DFT results

## CrAl2 in Pnma, spins alternating (010) planes
SOGGA results
theoretical energy gap: 0.00 eV